{"formula": "L21 InPt2Sc", "xc": "DFT-r2SCAN", "formation energy with respect to competing phases [meV atom⁻¹]": 11, "electronic DOS g(EF) [per eV per atom]": 0.43}
{"formula": "K8Sr4Hg4BiSb3As4", "sg": "Pm", "xc": "r2SCAN+rVV10", "theoretical band-gap energy [eV]": 0.3}